First-principles data

When In₂Te (#166) (under an applied pressure of 4 GPa) is calculated with HISS+SOC, the density of states within about 0.2 eV of the Fermi energy is 0.308 states/eV per atom.